Simulation summary

Crystal, Symmetry, Functional, Remark, Energy of formation [eV/atom]
CGaMo2, "R3m, No. 160", optB86b-vdW, -, -0.2
Bi2CuMnO6, "C2/m, No. 12", HSE, not the ground state, -1.1
A15 V3As, Pm-3n, RPA@r2SCAN, -, -0.5
Li3PS3, "R3m, No. 160", GGA-PBEsol, -, -0.9
KORb5STe, "P4mm, No. 99", r²SCAN, -, -1.1
Al3As2Bi2Ga, "P3m1, No. 156", GGA-PBEsol, -, -0.1
Na4BaAs2, R-3m, HSE, -, -0.7
In4GaAl3P8, I-4m2, r²SCAN, -, -0.5
Sr2CuS3, Immm, r2SCAN+SOC, -, -1.7
AgCuSn, Cc, GGA-PBEsol, -, 0.1
O3RbRu, "R-3m, No. 166", rMS-RPBEl, doubtful: it includes the strain energy of another functional's geometry, -1.0
AsCdSeTl, "R3m, No. 160", GGA-PBEsol, -, -0.2
Co2Gd2Ge3Si3, "C2, No. 5", r²SCAN, -, -0.5
Cl2La2OS3Sr2, "Pm, No. 6", GGA-PBEsol, -, -2.3
AgAs2Ga3S2, "P-4m2, No. 115", GGA-PBEsol, -, -0.4
Ge4N8PbSi, "R3m, No. 160", SCAN+rVV10, -, 0.1